At the scalar-relativistic CCSD(T) level, a two-atom system of uncharged Ta and Pb in free space (lowest electronic state found, relative to the separate atoms) (remark: not checked against measurements; lacks spin-orbit coupling, which matters here) shows an interatomic potential at 1.2 Å of 144.7 eV, an interatomic potential at 1.3 Å of 95.79 eV, an interatomic potential at 1.4 Å of 63.64 eV, an interatomic potential at 1.5 Å of 42.27 eV, an interatomic potential at 1.8 Å of 11.19 eV and an interatomic potential at 2 Å of 3.370 eV. At the r²SCAN on HSE06 geometries level, interstitial Ir in α-Al2O3 in R-3c (charge +2, spin 1/2, about Ci symmetry, nucleus: Al with 6 O at 1.78 to 2.15 Å, 2.29 Å from the atom with the most spin, mean of 2 alike) shows a quadrupole coupling constant CQ(²⁷Al) of -4.62 MHz and a ∫(ρ↑ − ρ↓) dV over the atom's Voronoi cell of -0.003 electrons. At the HSE06 ΔSCF on r²SCAN geometries level, a Ga atom (neighbours O at 1.85, 1.88, 1.94 and 1.95 Å; H at 1.77 Å; nearest metal Ga at 2.93 Å; 1.77 Å from the defect) at interstitial H (charge -1; as H on metal; nearest metals Ga at 1.8 Å, In at 2.1 Å, In at 2.3 Å, In at 3.0 Å and Ga at 3.3 Å) in a-InGaO (In:Ga = 1:1) (remark: not checked against measurements; a learned potential made the glass; usually not the lowest form at this charge; without the cell's charged background, about 0.2 eV higher per unit of positive charge) shows a Ga 2p chemical shift in binding energy, referenced to the average of all Ga sites in the defect-free film of -0.47 eV. At the r²SCAN with HSE06 band edges level, an As-on-Al substitution (AsAl) in ordered In0.5Al0.5P in P-4m2, #115 shows a highest stable charge state of 2 e and a lower limit of the stable charge states of -1 e. According to r²SCAN molecular dynamics, one impact of a neutral 50 eV Ar atom on clean Mo(110) (incident at 55° from the normal, on a line that passes 1.28 Å from Mo at the top and 1.59 Å from Mo at the top, slab at 0 K) (remark: not checked against measurements; one trajectory, not a mean) has a final number of broken substrate bonds of 0.00. At the r²SCAN+rVV10 level, Ga(CH3)3/GaP(110) (clean surface) (coverage 0.80 per nm², intact) (remark: this method missed its lab check; at best metastable, as a reacted form is lower in r2SCAN+rVV10) shows an adsorption energy (negative if bound) of -1.12 eV. According to r²SCAN+rVV10//rev-vdW-DF2, adsorbed CH3CC on the mixed Ru/Si-terminated (110) surface of CsCl-type RuSi with a precoverage of 14.4 Si atoms per nm² (0.97 nm² cell) (remark: the same calculation in rev-vdW-DF2 missed its lab check on clean surfaces) has a formation energy with CH4(g) and H2(g) as reference states of 3.97 eV and a change in adsorption energy relative to the clean surface (positive = weaker binding) of 0.06 eV. According to LAK on r²SCAN geometries, CdTe (F-43m) with I on 3.12% of the Te sites (4.5×10²⁰ cm⁻³) (periodic array of neutral dopants, at the undoped r2SCAN+rVV10 lattice, no spin-orbit coupling) (remark: not checked against measurements) has a Fermi velocity relative to that of the undoped band, corrected for supercell zone folding of 0.99, a spectral weight of the unfolded band at the Fermi surface of 98 %, a relative I weight in the band's Fermi-surface states of 1.7 % and a pre-doping band weight on the replaced atom at EF of 1.7 %. According to r²SCAN+rVV10, the band of the symmetric Si-C stretch of CH3 bonded to Si (mixed with the symmetric Si-O stretch of O bonded to two Si; motion of the slab's own bonds; one mode per cell) at the reacting site after the step O-H* + SiMe3(OEt) → O-SiMe3* + EtOH on amorphous SiO2 with 4.1 OH per nm² (1.5 nm² cell) (remark: one small patch, and a learned potential made the glass; the product may have lower forms) has a bond length averaged over the stretching bonds of 1.856 angstrom and a k∥ (Cartesian, interatomic, along the bond) of 15.6 eV/Å². According to DFT (r2SCAN), a Co-on-Ti substitution (CoTi) in anatase titanium(IV) oxide in I4_1/amd, #141 (net spin 1 μB at charge 0 and 2 μB at charge -1, in a metastable form at charge -1) (remark: the same atoms are lower as another defect; a lower electronic state was found; such values missed their lab check) has a Franck–Condon shift dFC in charge state 0, from the geometry of charge state -1 of 0.80 eV, a S (q = 0, from the q = -1 geometry) of 13, an effective phonon energy at charge 0, 0/-1 configuration coordinate of 52 meV, a Franck–Condon shift dFC in charge state -1, from the geometry of charge state 0 of 0.81 eV, a S (q = -1, from the q = 0 geometry) of 14 and an effective phonon energy at charge -1, 0/-1 configuration coordinate of 50 meV. According to DFT (r2SCAN), an H atom (of a hydroxyl; nearest O at 1.005 and 1.66 Å; its O has Zn at 2.04 Å (which has 4 O), Zn at 2.05 Å (4 O), In at 2.21 Å (6 O)) at interstitial H (charge +1; as a hydroxyl; nearest metals Zn at 2.3 Å, Zn at 2.4 Å, In at 2.7 Å, Zn at 2.9 Å and Zn at 3.2 Å) in amorphous In-Zn oxide (In:Zn = 1:3) (remark: such values missed their lab check, which had only other elements; a learned potential made the glass; includes a lasting rearrangement of the glass) has a ²H quadrupole coupling constant C_Q of 0.185 MHz and an asymmetry parameter of the nuclear quadrupole interaction of 0.03. At the optB86b-vdW on r²SCAN geometries level, a K-on-Ir substitution (KIr) in iridium monosilicide (IrSi) in Pnma, #62 (remark: not checked against measurements) shows a dissolution energy of K with elemental bulk K and Ir as reference states of 4.91 eV. At the hybrid DFT (HSE06) level, a vacancy of Si next to interstitial F in 4H-SiC in P63mc (on the hexagonal site of Si, net spin 1 μB at charge 0 and 2 μB at charge -1) (remark: the spin is unsure; may be a broken-symmetry spin state; from an extrapolated curve; such barriers missed their lab check, and real ones can be far lower) shows a height of the crossing point above the initial-state minimum in the configuration coordinate diagram, hole capture at q = -1 of 1.47 eV. According to HSE06 ΔSCF on r²SCAN+rVV10 geometries, a C atom (in C9H21O3Ti; bonded to H, O and 2 C; one of 3 alike) of the adsorbed product of the step O-H* + Ti(OiPr)4 → O-Ti(OiPr)3* + iPrOH on (-111) face of monoclinic-phase HfO2 hydroxylated to 2.3 terminal and 2.3 bridging OH nm⁻² with 2.3 coadsorbed H2O nm⁻² (coverage 0.76 per nm²) (remark: not checked against measurements; the product may have lower forms) has a core-level C 1s binding-energy shift (relative to C bonded to H, O and 2 C in gaseous Ti(OiPr)4) of -0.72 eV. At the LAK on r²SCAN geometries level, MgZnO2:Nb (space group Pmc2₁) with Nb substituting 6.25% of Zn, [Nb_Zn] = 1.3×10²¹ cm⁻³ (ordered alloy, periodic array of neutral dopants, at the undoped r2SCAN lattice, no spin-orbit coupling) (remark: not checked against measurements) shows a band-center energy of the second-lowest Nb d level in the majority-spin conduction band, referenced to the VBM of 5.19 eV, a lowest energy of the second-lowest majority-spin Nb d-like level lying in the conduction band, measured from the valence-band maximum of 5.02 eV, an upper edge of the second-lowest majority-spin Nb d resonance in the conduction band relative to the VBM of 5.75 eV, an occupancy of the second-lowest spin-majority Nb d band inside the conduction band of 0.0 % and a localisation on Nb of the next-to-lowest majority-spin Nb d level in the conduction band of 62 %. According to DFT (r2SCAN), one Br atom captured by the Si monovacancy in dinickel silicide (Ni2Si) in Pnma, #62 (Br next to 10 Ni) has a smallest ħω of the three localized Br modes in a rigid host lattice of 17 meV, an intermediate ħω of the three localized Br modes in a rigid host lattice of 20 meV and a highest vibrational mode energy ħω of Br (host atoms fixed) of 20 meV. According to rev-vdW-DF2, the surface reaction NH3_ads + O_ads → NH2_ads + OH_ads on Al-terminated NiAl(100) (remark: this method missed its lab check; a lower minimum lies just before the saddle) has an ETS − EIS, with the reactants adsorbed separately as the initial state of 0.00 eV. At the RPBE on r²SCAN geometries level, a Cr-on-Al substitution (CrAl) in rhodium aluminide (RhAl) in Pm-3m, #221 (rich limits set by the pure elements or spontaneous vacancies, ignoring other compounds) (remark: not checked against measurements) shows a solution energy of Cr under Rh-rich conditions, relative to bulk Cr of -0.01 eV and a solution energy of Cr under Al-rich conditions, relative to bulk Cr of 1.57 eV. At the r²SCAN on HSE06 geometries level, a Be–Li defect pair (BeAl–LiAl) in aluminium nitride (AlN) (charge -1, spin 1, about C1 symmetry, nucleus: Al with 4 N at 1.87 to 1.91 Å, 4.64 Å from the atom with the most spin) (remark: the isotropic part lacks core polarization) shows a ²⁷Al isotropic hyperfine coupling constant of -12.5 MHz and a ²⁷Al dipolar hyperfine coupling b (A∥ = a_iso + 2b) of 0.39 MHz. According to DFT-PBEsol, a random distribution of Mn on the Ru sublattice of elemental ruthenium (Ru) in P6_3/mmc, #194 (12.0 per 100 lattice sites, begun with parallel moments) has a root-mean-square displacement of atoms from their ideal lattice positions of 0.04 angstrom and a peak principal strain w.r.t. the perfect crystal of equal volume, any cell, error up to 2 percentage points of 0.1 %. At the DFT (r2SCAN) level, a freestanding 0.97-nm-diameter nanowire oriented along the [2-1-10] direction of vanadium disilicide (VSi2) in P6_222, #180 (27 atoms per repeat, as V9Si18, 300 K, current along the wire) (remark: not checked against measurements; partly reconstructed from the ideal cut; magnetic here, unlike the bulk, perhaps spuriously) shows a G_ball of 3.15 G₀, a specific ballistic conductance Gb/A of 0.328 ×10¹⁵ S/m², a (G_bal/A)/(G_bal/A)_bulk of 0.803, a conductivity normalised by its bulk value at the same constant τ of 1.12 and a majority-spin fraction of the ballistic conductance of 49 %. At the r²SCAN+rVV10 level, the reaction Si-Si + H2 → Si-H + H-Si of one molecule with one Si-Si bond in Si52N56H16 model of Si-rich a-SiN:H with 13% hydrogen content (at one 2.26 Å bond picked for a low transition state, with the attacked Si bonded to 3 N and 1 Si, and the leaving Si to 3 N and 1 Si at angles of 96°, 109° and 122° to the bond) (remark: this method missed its lab check on reaction energies; the glass is a bond-switching model) shows an energy of the product minus that of the free molecule plus the empty glass of -0.18 eV. At the ωB97M-V/C-PCM//B3LYP-D4 level, the aqueous cleavage of the Si-O bond of SiF-O at a corner of the cube Si8O12, whose other corners bear H (a cluster model of SiO2) by water (3 further explicit waters, in pure water, associative path) (remark: this method missed its lab check; the change with temperature is unreliable) shows a lg(k/s⁻¹) per bond from Eyring theory in pure H2O at 80 °C of 1.2 and a lg(k/s⁻¹) per bond from Eyring theory in pure H2O at 160 °C of 2.0. According to PBEsol on HSE06 geometries, a H–H defect pair (H_i–H_i) in quartz-type germanium(IV) oxide (charge +1, spin 1/2, about C1 symmetry) (remark: this charge is never the stable one) has a total net spin on germanium atoms of 0.46 electrons, a total net spin on hydrogen atoms of 0.02 electrons and a total net spin on oxygen atoms of 0.52 electrons. According to r²SCAN+rVV10, the reaction GeH2(g) + Cl* → GeH2Cl* (insertion in a surface bond) at a surface Si atom on chlorine-terminated Si(111) surface (1.15 nm² cell) has a post-reaction bond distance R(Ge-Si) of the newly formed bond of 2.44 angstrom and a post-reaction bond distance R(Ge-Cl) of the newly formed bond of 2.16 angstrom. At the HSE06 on r²SCAN geometries level, a Zn atom (bonded to 4 O; 3.97 Å from the defect) at an O vacancy holding one H (charge +1; as H on metal; the missing O was bonded to 4 Zn; nearest metals Zn at 1.8 Å, Zn at 1.8 Å, Zn at 2.0 Å, Zn at 2.4 Å and Zn at 3.1 Å) in a-InZnO (In:Zn = 1:2) (remark: such values missed their lab check; a learned potential made the glass) shows an electric quadrupole interaction constant C_Q(⁶⁷Zn) of 16.6 MHz. According to r²SCAN+rVV10//rev-vdW-DF2, CH3C(CH)CH2 adsorbed on Al/Cu-terminated η2-CuAl(001) (axes b < c < a) (remark: the same calculation in rev-vdW-DF2 missed its lab check) has a formation energy with CH4(g) and H2(g) as reference states of 3.49 eV. At the r²SCAN+rVV10 level, the etch step *AsH + HCl(g) → Cl (on 1 In) + *AsH-H (HCl splitting its H-Cl bond; once the site has reacted with 1 HCl) on bare In0.5Ga0.5As(110) (1.46 nm² cell) (remark: the alloy is an ordered stand-in) shows a As-H distance at the transition state (a bond that the reaction forms) of 1.62 Å and a chlorine–hydrogen separation in the transition state for the bond that breaks of 1.75 angstrom. According to DFT (r2SCAN), interstitial O in amorphous InGaZnO4 of low density (4.75 g/cm³) (at a site where it rests at charge 0 as a peroxide ion, with O bonded to Zn at 1.92 Å, In at 2.20 Å, and O bonded to In at 2.14 Å, In at 2.31 Å) (remark: a learned potential made the glass; not checked against measurements, and a related check on crystals missed; one site in one model; includes a lasting rearrangement of the glass) has an E(0/-2) - E_VBM of 0.81 eV. According to optB88-vdW//rev-vdW-DF2, SiH2CH3 adsorbed on Si-terminated PtSi(011) (axes b < a < c) precovered with 4.4 PF3 per nm² (1.58 nm² cell) (remark: the same calculation in rev-vdW-DF2 missed its lab check on clean surfaces; the layer rearranges into a lower form than its reference; the search may have missed a lower arrangement of the layer) has a formation energy taking CH4(g), SiH4(g) and H2(g) as reference states of 0.04 eV and a change in adsorption energy relative to the clean surface (positive = weaker binding) of 0.84 eV. According to transition-state theory with Eckart tunneling on r²SCAN-D4//ωB97X-D3(BJ), the vapor-phase ligand metathesis of TaH2Cl3 with SiH4 giving TaH3Cl2 and SiH3Cl (remark: not checked against measurements) has a log₁₀ of the second-order rate constant (cm³ molecule⁻¹ s⁻¹) in the infinite-pressure limit at 100 °C of -25.0, a log₁₀ of the second-order rate constant (cm³ molecule⁻¹ s⁻¹) in the infinite-pressure limit at 200 °C of -22.5, a log₁₀ of the second-order rate constant (cm³ molecule⁻¹ s⁻¹) in the infinite-pressure limit at 300 °C of -20.9 and a log₁₀ of the second-order rate constant (cm³ molecule⁻¹ s⁻¹) in the infinite-pressure limit at 400 °C of -19.7. According to DFT-PBEsol, an ordered alloy with Mn on 1 of 8 Ti sites in TiN in Fm-3m (neutral Ti7MnN8 cell of symmetry Fm-3m) has a lattice constant a_avg expressed for the parent unit cell of 4.197 angstrom.